{"formula": "MnPtRhPd6", "sg": "Cm", "xc": "DFT (r2SCAN)", "remark": "not the ground state", "average distance d_avg from Rh to the 12 nearest atoms [Å]": 2.745, "average distance d_avg from Pt to the 12 nearest atoms [Å]": 2.757}